Simulation summary

V_O–Se complex near the a-Al<sub>2</sub>O<sub>3</sub>/a-InGaZnO<sub>4</sub> interface, 0.2 Å into the amorphous InGaZnO4 from interface 1
functional: hybrid DFT (HSE06)
remark: one site in one model; the passivant doesn't stay bonded at the defect; its depth differs with its charge; this method missed its lab check
isotropic HFCC (77Se) of the atom with the largest spin population, charge state +5: -24.0 MHz